{"formula": "rutile tin dioxide", "case": "Ta_Sn-V_Sn pair, charge -2, spin 1/2, about C1 symmetry, nucleus: Sn with 6 O at 2.02 to 2.08 Å, 2.07 Å from the atom with the most spin", "xc": "DD-PBE0 on HSE06 geometries", "remark": "the isotropic part lacks core polarization", "isotropic ¹¹⁹Sn hyperfine coupling a [MHz]": 240, "axial ¹¹⁹Sn hyperfine coupling b (A∥ = a + 2b) [MHz]": 5.33}